DFT results

With HSE06, we obtain for Al on B's site next to C on B's site in h-BN [P63/mmc] (at the measured lattice, charge 0, spin 1/2, about C1 symmetry, nucleus: B with 3 N at 1.41 to 1.49 Å, 2.58 Å from the atom with the most spin) (remark: in a test radical the isotropic part was over 25% off the all-electron value) a ¹¹B Fermi contact term A$_{iso}$ of 3.02 MHz and a ¹¹B anisotropic hyperfine constant b (A∥ = a + 2b) of 2.47 MHz.